DFT results

When trigonal AgMoSbO6 (#163) is calculated with hybrid DFT (HSE06), the calculated Eg (direct) is 1.64 eV, the calculated SOC-corrected band gap is 1.32 eV and the calculated Eg^dir (with SOC) is 1.59 eV.